| Crystal | Space group | Case | Theory | Remark | Result |
|---|---|---|---|---|---|
| tetragonal SiS2 | I-42d, No. 122 | N_S, in the growth regime where the defect forms most readily | r2SCAN with HSE06 band edges | - | defect formation energy at mid-gap 1.53 eV |
| cuprite Cu2O | - | interstitial Mg (Mg_i) diffusion, q=+2 | r²SCAN | The lowest form's or the saddle's largest moves, in the smaller cell and then in HSE06, add up to over 0.8 Å, so HSE06's value is less sure | 3D migration energy barrier E_m 0.39 eV |
| AgAlS2 | P3m1, No. 156 | Vac_S, Wyckoff position 1c at (2/3, 1/3, 0.26) | r2SCAN with HSE06 band edges | further charges may be stable; The perfect crystal gains by a distortion that a defect or a carrier set off in another calculation, so it is probably unstable at 0 K, and these numbers are for the undistorted form | PL band width W(300 K) for hole capture by the 0 state 0.41 eV |
| CuAu-ordered In0.5Al0.5As (001) surface | - | top layer a half layer of In, then As, from the bulk band edges | HSE06 | - | CBM depth below vacuum 3.43 eV |
| Mo3Se4 (10-11) surface | R-3, No. 148 | top layer Se, then Se and Mo | r²SCAN | - | E_surf 0.31 J/m^2 |
| SrAl2Ge2 | P-3m1, No. 164 | Al and Ge on each other's sites, charge: 0 | r²SCAN | - | formation energy of a pair of neighbouring anti-site defects 2.22 eV |
| Cu2TiSe3 | C2/m, No. 12 | Vac_Se, Wyckoff site 4i, x = 0.42, y = 0, z = 0.64 | r2SCAN with HSE06 band edges | - | 0–0 transition energy for electron capture starting from charge state +2 0.44 eV; Franck–Condon relaxation energy on electron trapping by the +2 charge state 0.14 eV; ⟨ħω⟩ (e⁻ capture, initial q = +2) 18 meV; lower bound on the Huang–Rhys factor S for electron capture in charge state +2 7.6; classical CC-diagram barrier to nonradiative electron trapping by a defect of charge +2 0.17 eV; luminescence peak if a centre of charge +2 captures an electron radiatively 0.30 eV |
| Ti4VPd | C2/m, No. 12 | Va_V⁰, vanadium chemical potential at its upper limit | r²SCAN | - | formation energy of the unrelaxed defect 2.09 eV; change in net magnetic moment 3.9 Bohr magnetons |
| Ba2YAlO5 (100) surface | P2_1/c, No. 14 | top layer O, then Ba, from the bulk band edges | r²SCAN | - | CBM depth below vacuum 1.51 eV |
| Ba2Ta6O15(TeO3)2 (001) surface | C2/m, No. 12 | top layer a half layer of O, then Ba, from the bulk band edges | r²SCAN | - | CBM depth below vacuum 2.58 eV |
| Be2PN3 (100) surface | Cmc2_1, No. 36 | top layer Be, then N, from the bulk band edges | HSE06 | - | ionization potential (IP) 7.28 eV |
| WPt2 | Immm | (001) surface, ending in Pt over W | r²SCAN | - | perpendicular relaxation of the outermost platinum atoms away from the slab's central plane -0.06 Å |
| Sr1.875Ca1.125SiO | Pnma, No. 62 | random alloy | r2SCAN+rVV10 | - | mean nearest-neighbor Sr–O bond distance 2.52 Å; mean nearest-neighbor Ca–O bond distance 2.39 Å |
| SrS3 (010) surface | Aea2, No. 41 | top layer S, then SrS, from the bulk band edges | r2SCAN+rVV10 | - | CBM depth below vacuum 3.66 eV |
| Li2BaMg2Si2 (10-11) surface | R-3m, No. 166 | top layer Li, then Si | r²SCAN | - | E_surf 0.60 J/m^2 |
| HoRh2Si2 (103) surface | I4/mmm, No. 139 | top layer Rh, then Si | r²SCAN | - | direction-averaged surface stress (tensile positive) 0.2 N/m |